Computed values

(010) SnGeO$_4$ surface in Cmmm, no. 65, thickness t = 13.1 Å; PET-OMat-S (machine-learned potential); γ$_{surf}$: 0.94 J m⁻²
(001) β-SbO$_2$ surface in C2/c, no. 15, thickness t = 3.9 Å; PBEsol; γ$_{surf}$: 0.92 J m⁻²
(010) TaVH surface in Fdd2, no. 43, thickness t = 4.5 Å; r2SCAN+rVV10 (remark: doubtful: it includes the strain energy of another functional's geometry); γ$_{surf}$: 2.17 J m⁻²
(10$\bar{1}$0) stage-1 LiC$_6$ surface, thickness t = 11.2 Å; WC (remark: doubtful: it includes the strain energy of another functional's geometry); γ$_{surf}$: 4.06 J m⁻²
PdAuSn8 in C222, (010) surface, 11.5 Å film; MACE-MPA-0 (machine-learned potential); γ$_{surf}$: 0.35 J m⁻²
CoCuSn2 in P-3m1, (10-10) surface, 10.3 Å film; PET-OMat-S (machine-learned potential); γ$_{surf}$: 0.93 J m⁻²
(11$\bar{2}$0) Ga$_3$AsSb$_2$ surface in P3m1, no. 156, thickness t = 8.5 Å; PET-OMat-S (machine-learned potential); γ$_{surf}$: 0.43 J m⁻²
(11$\bar{2}$0) ZnSiBi$_2$ surface in R3m, no. 160, thickness t = 6.8 Å; PET-MAD-S 1.6 (machine-learned potential); γ$_{surf}$: 0.29 J m⁻²
(11$\bar{2}$0) ScTlSe$_2$ surface in R$\bar{3}$m, no. 166, thickness t = 5.9 Å; PBEsol; γ$_{surf}$: 0.67 J m⁻²
LiZrSiP in P4/nmm, (100) surface, 7.1 Å film; LDA; γ$_{surf}$: 2.10 J m⁻²
(0001) hcp Gd surface, thickness t = 5.8 Å; WC (remark: doubtful: it includes the strain energy of another functional's geometry); γ$_{surf}$: 0.90 J m⁻²
(010) NbMo$_5$ surface in Cmmm, no. 65, thickness t = 4.5 Å; PET-OMAD-S (machine-learned potential); γ$_{surf}$: 2.75 J m⁻²
(11$\bar{2}$0) Si$_2$CGe surface in R3m, no. 160, thickness t = 3.4 Å; PBEsol; γ$_{surf}$: 0.53 J m⁻²
(11$\bar{2}$0) Y$_2$PtPdBi$_2$ surface in R3m, no. 160, thickness t = 7.0 Å; PBEsol; γ$_{surf}$: 1.19 J m⁻²
Sc5InN6 in C2/m, (100) surface, 14.3 Å film; optB88-vdW (remark: doubtful: it includes the strain energy of another functional's geometry); γ$_{surf}$: 2.97 J m⁻²
(0001) D019 Zr$_3$Al surface, thickness t = 10.0 Å; WC (remark: doubtful: it includes the strain energy of another functional's geometry); γ$_{surf}$: 1.84 J m⁻²